{"formula": "cubic barium zirconate (100)/cubic lead selenide (100)", "xc": "r2SCAN+rVV10 with HSE06 band edges", "VBO (film − the substrate) [eV]": -2.57}
{"formula": "hexagonal nickel antimonide (10-10)/cubic praseodymium hexaboride (111)", "xc": "r2SCAN+rVV10", "separation work [J/m^2]": 0.84, "shortest interfacial contact distance [Å]": 2.32, "work function difference (film minus the substrate) [eV]": 0.73}